First-principles data

Within r2SCAN, VPd5Cu2 in I4/mmm is found to have a states at Fermi level of 0.60 per eV per atom and an unenhanced Sommerfeld coefficient of 11.36 mJ/(mol K²).

Within r2SCAN+rVV10, tetragonal IrRhBa2Si2 in #115 is found to have a states at Fermi level of 0.44 per eV per atom and an unenhanced Sommerfeld coefficient of 6.24 mJ/(mol K²).

Within r2SCAN+rVV10, monoclinic Y6CSe2 in #14 is found to have a states at Fermi level of 0.56 per eV per atom and an unenhanced Sommerfeld coefficient of 11.88 mJ/(mol K²).

monoclinic AlAgBa3 in #11 was studied in r2SCAN, where its states at Fermi level equals 0.80 per eV per atom and its unenhanced Sommerfeld coefficient equals 9.40 mJ/(mol K²).

Within r2SCAN+rVV10, tetragonal PrSbTe in #129 (remark: 4f levels left out) is found to have a states at Fermi level of 0.21 per eV per atom and an unenhanced Sommerfeld coefficient of 1.47 mJ/(mol K²).

orthorhombic Ce2RbSe6 in #71 was studied in r2SCAN+rVV10, where its states at Fermi level equals 0.70 per eV per atom and its unenhanced Sommerfeld coefficient equals 14.94 mJ/(mol K²).

Within r2SCAN, rhombohedral Ni6CoFe2Y3 in #166 is found to have a states at Fermi level of 0.58 per eV per atom and an unenhanced Sommerfeld coefficient of 16.3 mJ/(mol K²).

Within r2SCAN, hexagonal Co7Tm2B3 in #191 is found to have a states at Fermi level of 0.38 per eV per atom and an unenhanced Sommerfeld coefficient of 10.9 mJ/(mol K²).